orthorhombic CuInHfSeS$_2$ (space group #63); r²SCAN; electric field gradient V$_{zz}$ at Se 4.80 ×10²¹ V/m²; η$_Q$(Se) 0.35; electric field gradient V$_{zz}$ at S 2.82 ×10²¹ V/m²; η$_Q$(S) 0.09; magnitude of the S quadrupole coupling constant 4.74 MHz; frequency of the uppermost S NQR line 2.37 MHz
hexagonal ZnO (space group #186); r2SCAN shifted to the HSE06 gap; refractive index n (λ → ∞) 1.96; high-frequency relative permittivity 3.83; refractive index n (λ = 589 nm) 2.08; Δn (long-wavelength limit) 0.003; birefringence value (Δn) at λ = 589 nm 0.000; direct absorption onset at α = 1 μm⁻¹ 2.45 eV [lab value: ZnO (phase not stated): refractive index = 2.01 (single value); ZnO (wurtzite, P63mc): electronic permittivity = 3.72 (low temperature); ZnO (zincite, P63mc): size of the birefringence = 0.016 (at 589 nm, natural crystal, 99.63% ZnO)]
orthorhombic PdCu$_4$Au$_3$ (space group #51); r²SCAN; resistivity × MFP, worst axis 13.4 ×10⁻¹⁶ Ω m²
Zn2MnTe3 (space group Cc); r2SCAN+rVV10; effective mass of holes in the b direction 0.84 m_e; effective mass of holes at 8° to the a-axis 0.85 m_e; effective hole mass along a direction tilted 8° from the normal to the a–b plane 1.4 m_e
tetragonal MnNi$_{12}$In$_3$ (space group #123); r²SCAN; electronic DOS at the Fermi energy 0.63 per eV per atom
cubic Mg$_3$Ge$_6$P$_8$ (space group #212); r²SCAN; atomic volume 22 Å³ per atom
Ta2RuSi2 (space group P4/mbm); r²SCAN; mean Bader charge on tantalum atoms 1.10 e; mean Bader charge on ruthenium atoms -1.36 e; mean Bader charge on silicon atoms -0.42 e
tetragonal LaPaGe$_2$O$_8$ (space group #119); r²SCAN; mean Bader charge on lanthanum atoms 2.25 e; mean Bader charge on protactinium atoms 3.11 e; mean Bader charge on germanium atoms 2.45 e; mean Bader charge on oxygen atoms -1.28 e